{"compound": "near-interfacial (V_O + H) defect in the a-Al₂O₃/bixbyite In₂O₃(001) heterostructure", "system": "in the bixbyite In₂O₃ region, d = 2.4 Å from interface 1", "method": "HISS", "remark": "one site in one model; shallow levels aren't counted; the passivant doesn't stay bonded at the defect; its depth differs with its charge", "q_stable (E_F = E_VBM of bixbyite In₂O₃) [e]": 3, "q_stable (E_F = E_CBM of bixbyite In₂O₃) [e]": 1}